Calculated properties

Within harmonic transition-state theory on rev-vdW-DF2, H atom transfer from adsorbed CHOH to the Al-terminated NiAl(100) surface, leaving HCO* (remark: this method missed its lab check on barriers) is found to have a log10 of the forward rate constant in s⁻¹ at 200 °C of 9.7, a log10 of the forward rate constant in s⁻¹ at 300 °C of 10.3, a log10 of the forward rate constant in s⁻¹ at 400 °C of 10.7 and a log10 of the reverse rate constant in s⁻¹ at 300 °C, per site at unit coverages of -3.8.

Rh on Zr's site in monoclinic ZrO2 (space group P21/c) (charge +1, spin 1, about C1 symmetry, nucleus: O with 4 Zr at 2.14 to 2.29 Å, 3.71 Å from the atom with the most spin) was studied in r2SCAN on HSE06 geometries, where its ¹⁷O quadrupole coupling constant equals -0.85 MHz and its integrated spin magnetization in the atom's Voronoi volume equals 0.015 electrons.

a lone Zn ad-atom directly on TiC(100), with no layer in between was studied in RPBE (remark: the same calculation in r2SCAN+rVV10 missed its lab check on barriers; the search for paths was incomplete), where its hopping barrier along the easiest diffusion direction equals 0.040 eV.

Within HSE06-D3(BJ)//r2SCAN+rVV10, the reaction InCH3(g) → InCH3* (adsorption of a growth species) on adsorbate-free AlSb(110) (1.61 nm² slab cell) (remark: not checked against measurements) is found to have an energy change on adsorption ΔE of -1.98 eV.

Ag migration by the vacancy mechanism in VN (space group P-6m2) (on V's site, paired with a vacancy of V) was studied in DFT-r2SCAN (remark: this method missed its lab check; a structure wasn't relaxed in its final electronic state), where its diffusion activation energy at constant vacancy concentration equals 2.14 eV.

Within DFT-PBEsol, the band of the rock of CH2 bonded to C and three Mo (one mode per cell) at the reacting site before the step Et* + H* → C2H6 (earlier: C2H6 dissociates at a bond to H) on clean Mo(110) (lateral cell size 1.1 nm²) (remark: such values missed their lab check in r2SCAN+rVV10) is found to have a wave number (harmonic) of 656 1/cm.

Within LAK on r2SCAN geometries, an O atom (bonded to 1 In and 2 Zn at 1.87 to 2.04 Å) in amorphous In-Zn oxide (In:Zn = 1:1) (defect-free, quenched sample 7) (remark: such values missed their lab check; a learned potential made the glass) is found to have a NQCC C_Q for ¹⁷O of 3.13 MHz.

Within r2SCAN on HSE06 geometries, the point defect Ni_Al in w-aluminium nitride (charge -2, spin 1/2, about Cs symmetry, nucleus: Ni with 4 N at 2.06 to 2.18 Å, part of the defect and with the most spin) is found to have an integrated spin magnetization in the atom's Voronoi volume of 0.954 electrons.

Within DFT-HSE06, the W_In–Mg_Zn pair in indium gallium zinc oxide (space group P2/m, monoclinic) (Ga and Zn ordered in rows, charge +1, spin 1, on the In site with 6 O at a mean 2.19 Å, about C1 symmetry, nucleus: In with 6 O at 2.14 to 2.24 Å, 3.34 Å from the atom with the most spin, mean of 2 alike) (remark: sensitive to the k-mesh) is found to have a C_Q(¹¹⁵In) of 155 MHz, a quadrupole asymmetry parameter of 0.59, an integrated spin magnetization in the atom's Voronoi volume of 0.018 electrons, a s-orbital spin population in the atom's PAW sphere of 0.017 electrons, a local p-channel spin population (PAW-sphere projection) of 0.005 electrons and an atomic d spin population ρ_d (PAW sphere) of 0.001 electrons.

(2×2)-O/Ir(111) (¼ ML, fcc hollow) after adsorption of 3.9 F per nm² (lateral cell area of 1.02 nm²) was studied in r2SCAN+rVV10 (remark: this method missed its lab check on level shifts), where its work function equals 7.16 eV and its ΔWF vs. unmodified surface equals 1.39 eV.

Within harmonic transition-state theory on optB88-vdW//rev-vdW-DF2, cyclo[CCHCHCHCCHCHCH]* → CHCHCCHCHCHCCH* on Rh(100) (remark: the same calculation in rev-vdW-DF2 missed its lab check on barriers) is found to have a log10 of the forward rate constant in s⁻¹ at 200 °C of 5.9, a log10 of the forward rate constant in s⁻¹ at 300 °C of 7.2, a log10 of the forward rate constant in s⁻¹ at 400 °C of 8.2 and a decadic logarithm of the backward rate coefficient in s⁻¹ at 300 °C of -4.4.

the aqueous cleavage of the Si-O bond of Si(CH3)2(OH)-OSiH3 (a cluster model of a low-k organosilicate) by OH⁻ with N(CH3)4⁺ (3 further explicit waters, etchant at 1 mol/L, its parts already together, associative path) was studied in r2SCAN-D4/SMD//B3LYP-D4 (remark: this method missed its lab check), where its Gibbs free energy of the reactant complex relative to the separated reactants at 25 °C equals -11.6 kJ/mol, its ΔG_TS1 relative to the sum of the isolated reactants (Si–O bond making, T = 25 °C) equals 52.2 kJ/mol, its Gibbs free energy of the intermediate (adduct) relative to the separated reactants at 25 °C equals 46.0 kJ/mol, its ΔG‡(TS2) with respect to the separated reactants for Si–O bond scission at 25 °C equals 52.9 kJ/mol and its ΔG of the product complex vs. separated reactants (25 °C) equals -15.2 kJ/mol.